Calculated properties

amorphous InGaZnO4 (cooled at 270 K/ps), O atom (bonded to 1 In and 2 Ga; 2.51 Å from the defect) at interstitial H (charge +1; as a hydroxyl; nearest metals Ga at 2.3 Å, In at 2.5 Å, Ga at 2.5 Å, Zn at 2.6 Å and Ga at 2.7 Å) / r2SCAN (remark: such values missed their lab check; a learned potential made the glass) / quadrupole coupling C_Q of ¹⁷O 5.47 MHz / field-gradient asymmetry η 0.69